## monoclinic Pt₄Pd₃Au₅ (Cm, no. 8)
DFT-r2SCAN results
mean distance from Pd to its 12 nearest neighbours: 2.828 Å
mean distance from Au to its 12 nearest neighbours: 2.834 Å

## monoclinic Y₂ScZrP₄ (P2/m, no. 10)
revTPSS results
density of states within about 0.2 eV of the Fermi level: 0.218 states/eV per atom